Computed values

Compound, Space group, Functional, Result
CsNH₂, P1, r²SCAN, volume 19 Å³/atom
HfCuZn, Immm, r²SCAN, "electrons per atom (filled shells, Hf 5d) 3.5; band centre from the Fermi level (filled shells, Hf 5d) -2.32 eV; electrons per atom (filled shells, Cu 3d) 9.7; band centre from the Fermi level (filled shells, Cu 3d) -3.42 eV; electrons per atom (filled shells, Zn 3d) 9.9; band centre from the Fermi level (filled shells, Zn 3d) -7.48 eV"
Rb₈Tl₁₁, R-3c, r²SCAN, states at the Fermi level per eV per atom of its element (Tl 6s) 0.028; states at the Fermi level per eV per atom of its element (Tl 6p) 0.25
Mg₅MnAg₆, Immm, r²SCAN, nearest neighbours (Mn–Ag) 2.82 Å; nearest neighbours (Mg–Ag) 2.83 Å